{"formula": "HgZnSeTe", "sg": "P-4m2", "case": "gallium substituting for zinc (GaZn) (next to 4 Se), substituted fraction x = 1/8", "xc": "DFT (r2SCAN)", "substitution energy [eV]": 0.97}
{"formula": "Zr5SnGe2", "sg": "Fmmm", "case": "gallium substituting for tin (GaSn), substituted fraction x = 1/4", "xc": "PET-MAD-S 1.6 (machine-learned potential)", "substitution energy [eV]": 0.36}
{"formula": "Sc3CoAl3Sn2", "sg": "P31m", "case": "In substituting for Al, 1 in 9", "xc": "r2SCAN+SOC", "remark": "doubtful: it includes the strain energy of another functional's geometry", "substitution energy [eV]": 0.55}
{"formula": "α-GeSe", "case": "zinc substituting for germanium (ZnGe), substituted fraction x = 1/16", "xc": "r2SCAN+rVV10", "substitution energy [eV]": -0.43}